Simulation summary

When a sheet of HfPtS2Te2 (space group Pm) (1 layer) is calculated with rev-vdW-DF2, the average DOS within approximately ±0.2 eV of the Fermi level is 0.170 states/eV per atom.
When a substitutional Al impurity at the Sn site (next to 6 S) in SnSSe (space group P3m1, no. 156) (Al doping level: 25%) is calculated with r2SCAN+rVV10, the calculated energy gap between occupied and unoccupied states is 0.000 eV.
When Hf substituting for Zr (site 2 of 2) in Zr2GeSiO8 (space group I-4) (1 in 4) is calculated with PET-OMat-S (machine-learned potential), the substitution energy E_sub is -0.30 eV.
We ran GGA-PBE on Hf3P2S3 (space group P-62m, no. 189) and found that its mean atomic volume is 19.5 Å³/atom.